When the gold indium selenide AuInSe2 (No. 160) is calculated with LAK, the energy of formation is -0.2 eV per atom.
When the calcium palladium germanide CaPd3Ge (No. 99) is calculated with vdW-DF3-opt1, the energy of formation is -0.7 eV per atom.
We ran SOGGA on Cd2Zn3S2Se3 (R3m) and found that its energy of formation is -0.6 eV per atom.
We ran optB88-vdW on CaScTaPt2 intermetallic (No. 119) and found that its energy of formation is -0.8 eV per atom.
We ran r²SCAN on MgSn2 intermetallic (No. 155) and found that its energy of formation is 0.1 eV per atom.
When the vanadium titanium carbide V4TiC4 (No. 87) is calculated with SG4, the energy of formation is -0.7 eV per atom.
We ran HSE06 on MgCu2Sn2 (C2/m) and found that its energy of formation is 0.0 eV per atom.
We ran MACE-MPA-0+D3(BJ) (machine-learned potential) on BaSrSb2O4Cl2 (No. 38) and found that its energy of formation is -2.3 eV per atom.
When α-FeSi2 is calculated with SevenNet-l3i5 (machine-learned potential), the energy of formation is -0.4 eV per atom. In experiments on FeSi2 (P4/mmm), the formation enthalpy is -77.8 kJ/mol (tetragonal).
When B2AsSb (No. 160) is calculated with HSE06 (remark: doubtful: it includes the strain energy of another functional's geometry), the energy of formation is 0.2 eV per atom.
When HfTeH2 (No. 160) is calculated with TPSS, the energy of formation is -0.6 eV per atom.
We ran HSE06+D3(BJ) on W2Mo2S7Se (No. 156) and found that its energy of formation is -1.0 eV per atom.
We ran r²SCAN on the manganese copper molybdenum oxide Mn2CuMoO6 (No. 146) (remark: doubtful) and found that its energy of formation is -1.8 eV per atom.
We ran PBEsol on RuRh3Ga4 intermetallic (No. 123) and found that its energy of formation is -0.6 eV per atom.
We ran PBEsol on WNi3Mg2 intermetallic (No. 123) and found that its energy of formation is -0.1 eV per atom.
We ran r²SCAN on Mo2CuRh (Pmm2) and found that its energy of formation is 0.0 eV per atom.
We ran PET-OMAD-S (machine-learned potential) on CaAuAgIn intermetallic (No. 216) and found that its energy of formation is -0.5 eV per atom.
When Ga5Al3N7Sb (No. 156) is calculated with LAK (remark: doubtful: it includes the strain energy of another functional's geometry), the energy of formation is -0.8 eV per atom.
We ran PBEsol on Zr2SSeTe2 (No. 156) (remark: doubtful: it includes the strain energy of another functional's geometry) and found that its energy of formation is -1.0 eV per atom.
When HfTaIr4Zn2 intermetallic (No. 123) is calculated with MS-B86bl, the energy of formation is -0.6 eV per atom.
We ran PBEsol on Co9Cu2Pd intermetallic (No. 71) and found that its energy of formation is 0.1 eV per atom.
When Sc2O2S (No. 15) is calculated with PBEsol, the energy of formation is -3.1 eV per atom. In experiments on Sc2O2S (hexagonal, P63/mmc), the formation enthalpy is -1828 kJ/mol (298 K).
When Be3Hg5S6Se2 (P3m1) is calculated with HSE06 (remark: doubtful: it includes the strain energy of another functional's geometry), the energy of formation is -0.4 eV per atom.
We ran r²SCAN+SOC on the tantalum molybdenum tungsten boride Ta3MoW2B6 (No. 5) and found that its energy of formation is -0.7 eV per atom.